Calculated properties

Task: estimate the PBE+D4 result for BaCO3 (space group C2/m) (remark: doubtful: it includes the strain energy of another functional's geometry).
Answer: energy relative to the Pnma phase 32.31 meV/atom

Q: What does SCAN give for a sheet of WSSe (-1% biaxial strain in its plane)?
A: The total energy per atom referenced to zero strain is 3.426 meV/atom and the mean normal membrane stress (tension positive) is -1.807 N/m.

Q: What does rev-vdW-DF2 give for MgCu3O4 (space group P4mm) (on the lattice of MgSn3O4)?
A: The density of states within about 0.2 eV of the Fermi energy is 0.321 states/eV per atom.

Q: What does CHGNet 0.3.0 (machine-learned potential) give for Au2CuInSn (space group P3m1) (-1.5% biaxial strain in the (11-20) plane)?
A: The total energy per atom referenced to zero strain is -17.98 meV/atom and the average in-plane normal stress (+ tensile, − compressive) is -0.335 GPa.